Computed values

[r²SCAN] Ge₃Sn₃C₂ (space group Pmm2): mean atomic volume = 20.1 Å³/atom
[PBEsol] YHfAl₆ (space group P6̄m2): elastic modulus C33 = 168.2 GPa, elastic modulus C44 = 82.15 GPa, polycrystalline Poisson's ratio ν (Hill average) = 0.275, longitudinal sound speed in the polycrystalline material = 5.639 km s⁻¹, transverse acoustic velocity vT in polycrystalline form = 3.140 km s⁻¹, ΘD (elastic) = 398.6 K
[PBEsol] 3R beta-CuCNS, +1% uniaxial strain along [11-20]: static dielectric constant κ = 5.7
[PBEsol] La4Ni3PtZn2 (space group Cm): mean bond length at the Ni site for 10-fold coordination = 2.862 Å, mean bond length at the Pt site for 10-fold coordination = 2.906 Å
[PET-OMAD-S (machine-learned potential)] Al₄P₂AsSb (space group R3m) (remark: without LO-TO splitting): highest Γ-point phonon frequency = 430 1/cm
[PBEsol] ZrTa2NbB4 (space group Pmm2): minimum optical phonon frequency ω_min at the Γ point (imaginary modes negative) = 122.8 1/cm, total EPC strength λ = 0.230, mean free path of electrons at 300 K = 13.14 nm
[PBEsol] Na₄AgCl₅ (space group R3̄m): minimum optical phonon frequency ω_min at the Γ point (imaginary modes negative) = 46.12 1/cm, average electronic part of the relative permittivity = 2.946, long-wavelength refractive index n∞ averaged over polarisation directions = 1.716, birefringence (ne − no) = -0.050
[HSE06+D3] stibnite diantimony trisulfide (space group Pnma), -1% uniaxial strain along [001]: minimum optical phonon frequency ω_min at the Γ point (imaginary modes negative) = 18.73 1/cm
[r²SCAN] InAl4N5 (space group Imm2), -2% biaxial strain in the (001) plane: mean atomic volume = 11.1 Å³/atom
[GW (G0W0 from r2SCAN)] Ba2Sb2O7 (space group Imma), on the lattice of Sr2Sb2O7: calculated band gap = 3.80 eV
[PET-OMAD-S (machine-learned potential)] TlCu3S2 (space group P-3m1): elastic modulus C44 = 18.64 GPa, polycrystalline Poisson's ratio ν (Hill average) = 0.288, longitudinal sound speed in the polycrystalline material = 2.359 km s⁻¹, transverse acoustic velocity vT in polycrystalline form = 1.288 km s⁻¹, ΘD (elastic) = 153.3 K
[HSE06] BaCu₂O₃ (space group Cmmm): minimum optical phonon frequency ω_min at the Γ point (imaginary modes negative) = 108.8 1/cm